Crystal, Symmetry, System, Theory, Remark, Result
neutral Ge atom interacting with a neutral Kr atom in vacuum, -, "lowest electronic state found, relative to the separated-atom limit", scalar-relativistic ωB97M-V, not checked against measurements, interaction energy (2 Å apart) 3.020 eV; interaction energy (2.2 Å apart) 1.361 eV; interaction energy (2.4 Å apart) 0.561 eV; interaction energy (2.6 Å apart) 0.182 eV; interaction energy (2.8 Å apart) 0.014 eV
non-crystalline In-Ga oxide of metal composition In:Ga = 2:1, -, "In atom (bonded to 6 O at 2.12 to 2.24 Å), non-defective cell, melt-quench realization 2", HSE06 on r2SCAN geometries, "such values missed their lab check, which had only other elements; a learned potential made the glass; the sign means little, as η is near 1", quadrupole coupling C_Q of ¹¹⁵In 142 MHz
α-cristobalite SiO₂(101) at a single-silanol coverage of 4.9 groups/nm², -, "etch step (*O)HfF3 + HF(g) → *OH + HfF4(g) (HF breaking the last Hf-O back bond; once the site has reacted with 2 HF; Hf in place of the reacting Si atom; the site also has a dative bond to *OH), 1.63 nm² slab model", HSE06-D3(BJ)//r2SCAN+rVV10, the reference surface relaxed to a lower form, "theoretical gap of the thin slab with its surface states (before the step) 7.76 eV; highest occupied level of the slab (before the step, relative to vacuum) -9.44 eV; lowest unoccupied level of the slab (before the step, relative to vacuum) -1.68 eV; theoretical gap of the thin slab with its surface states (after the step, with any gaseous product gone) 7.29 eV; highest occupied level of the slab (after the step, with any gaseous product gone, relative to vacuum) -8.57 eV; lowest unoccupied level of the slab (after the step, with any gaseous product gone, relative to vacuum) -1.28 eV"
cubic AlRu, "Pm3̄m, no. 221", pure shear stress on the (123) plane in the [1̄1̄1] direction, RPBE, past the first instability in r2SCAN, true shear stress (at 21% shear strain) 14.6 GPa; true shear stress (at 22.9% shear strain) 15.0 GPa; true shear stress (at 24.5% shear strain) 14.7 GPa; true shear stress (at 25.4% shear strain) 14.3 GPa; true shear stress (at 26.2% shear strain) 13.8 GPa; true shear stress (at 28% shear strain) 12.8 GPa
a free-standing (100) film of 6 cation layers cut from rutile (P42/mnm) TiO2, -, "2×2 cell, with 3 × (O replaced by NH) on each face per 54 Å² cell", r2SCAN+rVV10, not checked against measurements; these methods wrongly put other TiO2 phases below rutile, energy relative to the bulk rutile (P42/mnm) phase and free NH3 and H2O at 0 K 598.4 meV per cation
amorphous-phase Ga₂O₃, -, "O atom (neighbours Ga at 1.83 Å (which has 4 O), Ga at 1.92 Å (5 O), Ga at 1.99 Å (3 O); 3.23 Å from the defect) at an O vacancy (charge 0; the missing O was bonded to 3 Ga; nearest metals Ga at 1.6 Å, Ga at 1.6 Å, Ga at 3.0 Å, Ga at 3.1 Å and Ga at 3.8 Å)", r2SCAN with half a core hole, such values missed their lab check; a learned potential made the glass, shift of the onset of the O K-edge absorption (relative to the same atom without the defect) -0.72 eV; shift of the centroid of the O K-edge absorption (relative to the same atom without the defect) -0.08 eV
gaseous WOCl, -, name: chlorooxotungsten, PBE0-D3(BJ)//ωB97X-D3(BJ), not checked against measurements, vertical ionization energy 9.18 eV; adiabatic ionization energy 8.53 eV; vertical electron affinity 1.61 eV
BN, F-43m, "interstitial Na, charge +1, no free-carrier scattering", r2SCAN + T-matrix and Boltzmann transport, this method missed its lab check on dopants that give free carriers; the defect's scattering is probably a little low, lattice thermal conductivity at 300 K (1e17 defects/cm³) 811 W/(m K); lattice thermal conductivity at 300 K (1e18 defects/cm³) 785 W/(m K); lattice thermal conductivity at 300 K (1e19 defects/cm³) 624 W/(m K); lattice thermal conductivity at 300 K (1e20 defects/cm³) 309 W/(m K); lattice thermal conductivity at 300 K (1e21 defects/cm³) 119 W/(m K)
hydrogen-covered (0001̄) face of 4H-SiC with bilayer-high surface steps, -, "reaction Al(CH3)3(g) + H* → Al(CH3)2* + CH4(g) (exchange with a surface group; the two bonds swap partners) at a surface Si atom at a step's edge, lateral cell area of 2.62 nm²", transition-state theory on rev-vdW-DF2//r2SCAN+rVV10, not checked against measurements, "log10 of the rate of crossing the barrier in s⁻¹ (from the gas at 1 Torr, per free site, 1100 °C) -3.9; log10 of the rate of crossing the barrier in s⁻¹ (from the gas at 1 Torr, per free site, 1350 °C) -3.2; log10 of the rate of crossing the barrier in s⁻¹ (from the gas at 1 Torr, per free site, 1600 °C) -2.6; log10 of the rate constant of crossing the barrier in s⁻¹ (from the adsorbed state, 1100 °C) 5.8; log10 of the rate constant of crossing the barrier in s⁻¹ (from the adsorbed state, 1350 °C) 6.8; log10 of the rate constant of crossing the barrier in s⁻¹ (from the adsorbed state, 1600 °C) 7.5"
amorphous In-Ga-Zn oxide (In:Ga:Zn = 4:2:3), -, "O atom (neighbours Ga at 1.89 Å (which has 4 O), Zn at 1.98 Å (4 O), Zn at 2.01 Å (4 O), Zn at 2.03 Å (5 O)), defect-free, quenched sample 2, 1 eV broadening, energy scale calibrated to ZnO's measured peak", r2SCAN with a full core hole, not checked against measurements; a learned potential made the glass, peak cross-section of the O K-edge absorption (1st of 2 peaks) 1.04 Mb; peak cross-section of the O K-edge absorption (2nd of 2 peaks) 0.91 Mb
SiBr₂I adsorbed on the Si-terminated (112) surface of tetragonal WSi₂, -, -, r2SCAN+rVV10//rev-vdW-DF2, the same calculation in rev-vdW-DF2 missed its lab check, "formation energy (against HBr(g), SiH4(g), HI(g) and H2(g)) -3.77 eV"
wurtzite-type GaN with scandium substituted on 45.8% of the cation sites, -, "0 GPa, Ga₂₆Sc₂₂N₄₈ quasirandom supercell, single configuration, one polar domain", GGA-PBEsol, the same calculation in r2SCAN+rVV10 missed its lab check, "piezoelectric constant d33 27.5 pm/V; piezoelectric constant d31 -10.0 pm/V; piezoelectric constant d15 -3.1 pm/V; piezoelectric constant d33,f of a clamped film (along c) 12.88 pm/V"
the gas-phase ion-pair formation e⁻ + OsI → Os⁺ + I⁻ + e⁻, -, -, r2SCAN-D4//ωB97X-D3(BJ), "not checked against measurements; includes a large, rough spin-orbit shift; an electronic state is unsure", thermochemical threshold energy at 0 K 8.01 eV
"Si(111), with one H on each top Si atom", -, "etch step (*Si)3Si• + CH3F(g) → (*Si)3SiF + CH3(g) (the dangling bond taking F from CH3F), 1.15 nm² cell", r2SCAN+rVV10, -, Si-F distance at the transition state (a bond that the reaction forms) 2.01 Å; F-C distance at the transition state (a bond that the reaction breaks) 1.66 Å; lower bound on the transition state's imaginary frequency 716 cm-1
amorphous In-Ga-Zn oxide (In:Ga:Zn = 5:1:3), -, "O atom (bonded to 3 In; 3.18 Å from the defect) at an O vacancy holding two H (charge +2; as one H on metal and a hydroxyl; the missing O was bonded to 3 In and 1 Zn; nearest metals In at 2.0 Å, In at 2.5 Å, In at 2.6 Å, Zn at 2.6 Å and In at 3.6 Å)", LAK on r2SCAN geometries, such values missed their lab check; a learned potential made the glass, quadrupole coupling C_Q of ¹⁷O 5.69 MHz
wurtzite GaN, P63mc, "As on N's site next to O on N's site, charge +1", r²SCAN, such values missed their lab check, initial-state N 1s binding-energy shift from the perfect crystal (mean over 2 atoms 3.5 Å from the defect's centre) 0.52 eV; initial-state N 1s binding-energy shift from the perfect crystal (one atom 3.9 Å from the defect's centre) 0.56 eV; initial-state N 1s binding-energy shift from the perfect crystal (mean over 2 atoms 4.1 Å from the defect's centre) 0.46 eV; initial-state N 1s binding-energy shift from the perfect crystal (mean over 2 atoms 4.5 Å from the defect's centre) 0.45 eV
amorphous In-Ga-Zn oxide (In:Ga:Zn = 3:1:1), -, "O atom (bonded to 1 In, 2 Ga and 1 Zn at 1.94 to 2.25 Å), defect-free, quenched sample 1", r²SCAN, such values missed their lab check; a learned potential made the glass, quadrupole coupling C_Q of ¹⁷O 1.53 MHz; field-gradient asymmetry η 0.75
monoclinic HfO2, P21/c, "Ag on Hf's site, net spin 1 μB at charge -2 and 0 μB at charge -3", HISS, such values missed their lab check, vertical emission energy if radiative (electron capture at charge -2) 1.64 eV; vertical photoionization energy (electron release from charge -3) 4.26 eV
second transition state in the aqueous cleavage of the Si-H bond of Si(OH)2F-H by OH⁻, -, "3 further explicit waters, etchant at 1 mol/L, associative path; at this point: Si-H breaks", B3LYP-D4/C-PCM, -, Si-H distance (bond to the leaving group) 2.305 Å; magnitude of the imaginary frequency 368 cm-1
gas-phase reaction [GeCl2]2 → 2 GeCl2, -, -, CCSD(T)//PBE0-D3(BJ), not checked against measurements, dissociation enthalpy at 298 K 65.8 kJ/mol
Sc-for-Al substitution at the CSL interface of Al₃Sc(111) and Ti-terminated TiN(111), -, "TiN strained -3.4% and -3.4% to fit a 1:4 surface-cell match at 0°, antisite density one per 0.87 nm²", r²SCAN, "not checked against measurements; an idealized interface, with no sites tried inside the TiN", segregation energy from a substitutional site in bulk Al3Sc (negative if bound) (most stable site) -0.11 eV
"hydrogenated amorphous silicon carbonitride (a-SiCN:H, 39 at.% H, Si₃₆N₂₂C₂₈H₅₄ cell)", -, "reaction Si-N + HF → Si-F + H-N of one molecule with one Si-N bond, local geometry of one site picked for a low-energy final state: 1.79 Å bond from the attacked Si (4 N ligands) to the leaving N (bound to 3 Si, angles to the bond 112° and 127°)", r2SCAN+rVV10, this method missed its lab check on reaction energies; the glass is a bond-switching model; the molecule splits at another bond first, "free energy of reaction (each gas at 1 bar, 25 °C) -1.71 eV; free energy of reaction (each gas at 1 bar, 400 °C) -1.13 eV; free energy of reaction (each gas at 1 bar, 900 °C) -0.39 eV"
monoclinic ZrO2, P21/c, "interstitial F, in its lowest form at each charge", HSE, not checked against measurements, "lowest principal value of the elastic dipole (positive if it expands the crystal) (charge -1, Fermi level at the valence band top) 1.0 eV; middle principal value of the elastic dipole (positive if it expands the crystal) (charge -1, Fermi level at the valence band top) 2.4 eV; highest principal value of the elastic dipole (positive if it expands the crystal) (charge -1, Fermi level at the valence band top) 5.3 eV"
(101̄0) face of beta-Si₃N₄ carrying 4.5 NH₂ sites and 4.5 NH sites per nm², -, "band of the scissor of NH2 bonded to Si (6 modes per cell), A_cell = 1.3 nm²", GGA-PBEsol, such values missed their lab check in r2SCAN+rVV10, harmonic wavenumber (intensity-weighted mean) 1515 cm-1